ωB97X-D3(BJ) gives the gas-phase ligand exchange GeCl(CH3)3 + Al(CH3)3 → Ge(CH3)4 + Al(CH3)2Cl a distance between the newly bonded Ge and C atoms in the first product of 1.95 Å, a Mayer's bond order for the new germanium-carbon bond in the first-listed product of 1.05, a Hirshfeld atomic charge of germanium in product 1 of 0.40 e, a new Al–Cl bond length in the second product of 2.11 Å, a Mayer's bond order for the new aluminum-chlorine bond in the second-listed product of 1.14 and a Hirshfeld charge on Al in the second product of 0.58 e.
ωB97X-D3(BJ) predicts that the transition state for gas-phase ligand exchange between SiH(CH3)3 and GeH4 to give SiH2(CH3)2 and GeH3CH3 (singlet pathway) has a length of the developing germanium–carbon bond of 2.23 Å and a Mayer bond index for the forming Ge-C bond of 0.50.